Simulation summary

With HSE06 hybrid DFT, we obtain for GePb2Si2C4Sn [P1] (+1% uniaxial strain along [001]) a longest distance from Sn to its first shell of neighbours of 2.263 Å and a mean transverse strain of -0.201 %.